First-principles data

crystal; symmetry; system; functional; remark; result
BaCaCoN2; C2/m; -; DFT-HSE06; -; "ε_∞ 6.64; index of refraction (n) 2.58; optical anisotropy Δn 0.551; electronic zero-frequency reflectivity R(0) 0.194; electronic dipole polarizability 14.9 Å³ per formula unit"
CuMgP; Pnma, no. 62; -; r2SCAN with spin–orbit coupling; The undoped crystal's own electrons and holes change the coefficient by 10 μV/K or more up to 10¹⁸ per cm³ at 300 K, up to 10¹⁹ at 600 K and up to 10²⁰ at 900 K, and the second set's often at heavier doping and lower temperature too. Those values, of which some even have their sign reversed, hang on the gap, and on giving electrons and holes the same relaxation time. r2SCAN usually makes a gap too narrow. HSE06 gives these bands a gap of 0.50 eV; "Seebeck tensor component S_cc at 300 K without doping -322 uV/K; Seebeck tensor component S_cc at 600 K without doping -181 uV/K; Seebeck tensor component S_cc at 900 K without doping -129 uV/K"
Er2SrO4; Pnma, no. 62; -; DFT-r2SCAN; -; "square root of the per-axis mean-square displacement (MSD) of Sr at 0 K 0.039 angstrom; square root of the per-axis mean-square displacement (MSD) of Er at 0 K 0.029 angstrom; square root of the per-axis mean-square displacement (MSD) of O at 0 K 0.056 angstrom"
SrSnOTe; Pnma; electrons; r2SCAN with spin–orbit coupling; -; "S at carrier concentration 1e+18 cm⁻³ and T = 600 K -663 uV/K; S at carrier concentration 1e+19 cm⁻³ and T = 600 K -465 uV/K; S at carrier concentration 1e+20 cm⁻³ and T = 600 K -272 uV/K; S at carrier concentration 1e+21 cm⁻³ and T = 600 K -111 uV/K"